Calculated properties

compound, system, method, remark, result
vapor-phase ligand metathesis of IrCl(CO)3 with Al(CH3)3 giving Ir(CH3)(CO)3 and Al(CH3)2Cl, -, r2SCAN-D4 on a saddle from the learned potential OrbMol-v2, not checked against measurements; DFT didn't confirm this saddle, electronic energy change from the separated reactants to the transition structure on the singlet potential energy surface -35.9 kJ/mol
amorphous indium-zinc oxide (1:3 In:Zn), "Zn atom (bonded to 4 O; 2.85 Å from the defect) at an O vacancy holding two H (charge 0; as two H on metals; the missing O was bonded to 3 In and 1 Zn; nearest metals In at 2.1 Å, Zn at 2.1 Å, In at 2.2 Å, In at 2.6 Å and Zn at 2.9 Å)", r2SCAN, not checked against measurements; a learned potential made the glass; with the core hole its sign may differ, "Zn 1s BE shift (initial state only) vs. mean Zn BE of the defect-free film 0.56 eV; ΔEB(Zn 1s, initial state) with respect to the same site in the defect-free cell 0.10 eV"